Computed values

The ligand transfer F* + Al(C2H5)3 → C2H5* + AlF(C2H5)2, which hands C2H5 to a top Si atom (originally bonded to 3 O and 1 F) on a-SiO₂ with an areal fluorine density of 4.1×10¹⁴ cm⁻² (A = 1.45 nm² per surface cell) was studied in r2SCAN+rVV10 (remark: one patch of a glass that a learned potential made; the surface is metastable, as it has a lower form), where its zero-point correction to the activation barrier from the adsorbed state equals 0.01 eV, its difference in zero-point vibrational energy between the transition state and the separated reactants equals 0.03 eV, its change in zero-point energy on adsorption, before reaction equals 0.03 eV and its zero-point energy correction to the reaction energy, from separated reactants to separated products equals 0.03 eV.
Within r2SCAN+rVV10, the etch step Br2(g) → Br (held as an anion, near the surface but with no covalent bond to it) + Br (on the site's own Ge and its neighbour Ge), with the surface's Ge-Ge (the named bond) parted (the first reaction of Br2 near the Ge-Ge chain bond of (*Ge)(*GeH)2GeBr) on Ge(110), with one H on each top Ge atom (1.36 nm² cell) is found to have a zero-point correction to the activation barrier from the adsorbed state of 0.00 eV, a difference in zero-point vibrational energy between the transition state and the separated reactants of 0.02 eV, a change in zero-point energy on adsorption, before reaction of 0.01 eV and a zero-point contribution to the reaction energy, referenced to the separated reactants and taken to the product of 0.02 eV.
The etch step (*Si)2(*SiH)Si(NH2) + HBr(g) → (*Si)2SiBr(NH2) + *SiH2 (HBr breaking the Si-Si dimer bond) on dimerized Si(100)-(2×1) with one NH₂ at the same end of every dimer in the row and one H at the opposite end (1.18 nm² slab model) was studied in r2SCAN+rVV10 (remark: a proton is already shared or passed in the adsorbed state), where its ZPE correction to the activation energy from the adsorbed state equals -0.22 eV and its vibrational zero-point correction to ΔE_ads of the unreacted molecule equals 0.19 eV.
The etch step HF(g) → F (on 1 Al) + H (on 1 O), with the surface's O-Al and O-Al parted (HF splitting its H-F bond, starting over Al and O) on non-crystalline Al₂O₃ bearing 7.2 fluorine atoms per nm² (1.11 nm² slab model) was studied in r2SCAN+rVV10 (remark: one patch of a glass that a learned potential made; the surface is metastable, as it has a lower form), where its ZPE correction to the activation energy from the adsorbed state equals -0.05 eV, its transition-state ZPVE relative to that of the separated reactants equals 0.03 eV, its vibrational zero-point correction to ΔE_ads of the unreacted molecule equals 0.08 eV and its vibrational zero-point correction to the product energy with respect to the infinitely separated reactants equals 0.09 eV.